DFT results

With r2SCAN, we obtain for a Zn atom (bonded to 5 O; 3.78 Å from the defect) at an O vacancy holding two H (charge 0; as two H on metals; the missing O was bonded to 2 In and 1 Ga; nearest metals In at 2.0 Å, Ga at 2.0 Å, In at 2.9 Å, Ga at 3.6 Å and Ga at 3.9 Å) in InGaZnO₄ (amorphous) (remark: not checked against measurements; a learned potential made the glass; includes a lasting rearrangement of the glass; with the core hole its sign may differ) an initial-state chemical shift of the Zn 1s binding energy from its mean in the defect-free film of -0.11 eV and a Zn 1s BE shift (initial state only, same atom, defective minus pristine) of 0.20 eV.